DFT results

barium manganese fluoride (BaMnF4) [Cmc2_1]
functional: r2SCAN+U
modulus of rigidity: 24 GPa
Young's modulus: 62 GPa

copper gold selenide (CuAuSe3) [C2/c]
functional: r²SCAN
modulus of rigidity: 9 GPa
Young's modulus: 24 GPa

hafnium nitride (Hf6N) [P-31m]
functional: r²SCAN
modulus of rigidity: 79 GPa
Young's modulus: 197 GPa

cesium selenide (Cs2Se5) [P2_12_12_1]
functional: r2SCAN+rVV10
modulus of rigidity: 7 GPa
Young's modulus: 17 GPa

strontium lead oxide (Sr2PbO4) [Pbam]
functional: r²SCAN
modulus of rigidity: 49 GPa
Young's modulus: 128 GPa

Gd-Ni-Pb compound Gd2Ni2Pb [Cmmm]
functional: r²SCAN
modulus of rigidity: 31 GPa
Young's modulus: 83 GPa

lithium tin arsenide (LiSnAs) [R-3m]
functional: r2SCAN+rVV10
modulus of rigidity: 32 GPa
Young's modulus: 77 GPa

Y-Mg-In compound YMgIn [P-62m]
functional: r²SCAN
modulus of rigidity: 45 GPa
Young's modulus: 107 GPa